{"compound": "nickel(II) orthosilicate spinel", "system": "Te replacing Ni (TeNi), site fraction 1/8", "method": "DFT-r2SCAN", "substitution energy [eV]": 5.05}
{"compound": "rhombohedral LiLa2FeO6", "space_group": "R-3, no. 148", "system": "F replacing O (FO), site fraction 1/24", "method": "DFT-r2SCAN", "remark": "not the ground state", "substitution energy [eV]": -1.71}